Calculated properties

Ge substituting for Se (next to 2 Ti and 1 Zr) in ZrTiSe4 (space group P2/m) (1 in 16) was studied in rVV10, where its density of states within about 0.4 eV of the Fermi level equals 0.434 states/eV per atom. Within HSE06 hybrid DFT, a Sb substitutional on Te (site 1 of 2) in trigonal Mg3Se4Te2Zn3 (space group No. 156) (1-in-6 replacement) (remark: doubtful: the cells may be in different spin or electronic states, so their differences needn't come from the stated change) is found to have a calculated widest gap near the Fermi level of 1.249 eV, a net spin moment of the cell of 0.000 μB and a largest spin moment on one atom of 0.000 μB. The (11-20) surface of Nb3TiC2Ge2 (space group P3m1) (6.3 Å film) was studied in DFT (PBEsol), where its surface energy equals 2.54 J/m2. TaFe2Pt (space group I-4m2) was studied in MACE-MPA-0 (machine-learned potential), where its elastic constant C44 equals 106.0 GPa and its Poisson's ratio (Hill average) equals 0.341. Within r2SCAN meta-GGA, monoclinic Ga2Hf2Pt (space group No. 12) is found to have a volume of 17.9 Å³/atom. Substitutional Au in lonsdaleite Si (1-in-48 replacement) was studied in DFT (PBEsol) (remark: doubtful), where its substitution energy equals 1.28 eV. Within r2SCAN meta-GGA, a (0 0 1)-oriented surface of monoclinic AuBa8In2 (space group No. 12) (7.6 Å thick film) is found to have a work function of 2.50 eV. A two-dimensional structure of trigonal BiFS (space group No. 156) (2 ML) was studied in HSE12, where its calculated band gap equals 2.03 eV. Within r2SCAN meta-GGA, a C substitutional on N in hexagonal ordered Hf2In0.5Ga0.5N (space group No. 187) (1-in-8 replacement) is found to have a lattice constant a of 3.228 Å, a lattice constant c of 14.31 Å, a mean distance from the doped site to its 6 nearest neighbours of 2.248 Å and a change in volume per atom of 0.552 %. Within optB88-vdW, a two-dimensional structure of monoclinic S3TaTeW (space group No. 8) (1-layer) is found to have a cleavage energy of 0.46 J/m2. A Sn substitutional on Sb in cubic SbTi3 (space group No. 223) (1-in-8 replacement) was studied in r2SCAN meta-GGA, where its lattice constant a equals 5.210 Å, its mean distance from the doped site to its 12 nearest neighbours equals 2.933 Å and its change in volume per atom equals 0.161 %. Within DFT (PBEsol), the (11-20) surface of NaTbS2 (space group R-3m) (7.9 Å film) is found to have an electron affinity of 3.87 eV. Within r2SCAN meta-GGA, Sb substituting for Mo in A15 Mo3Ge (space group Pm-3n) (1 in 24) is found to have a density of states within about 0.4 eV of the Fermi level of 0.521 states/eV per atom. A neutral Zr-site vacancy (16-fold site) in rhombohedral Co9YZr2 (space group No. 160) (36 atoms/cell) was studied in r2SCAN meta-GGA, where its density of states within about 0.4 eV of the Fermi level equals 0.924 states/eV per atom, its spin polarisation near the Fermi level equals -48.69 %, its net spin moment of the cell equals 36.56 μB and its largest spin moment on one atom equals 1.799 μB. The (100) surface of TaZn8 (space group I4/mmm) (16.3 Å film) was studied in DFT (PBEsol), where its surface energy equals 0.98 J/m2. A neutral Pb-site vacancy (site 3 of 4) in triclinic Pb3SSe2 (space group No. 2) (24-site supercell, all Δμ = 0 relative to the elemental phases) was studied in PET-OMat-S (machine-learned potential), where its formation energy equals 1.98 eV.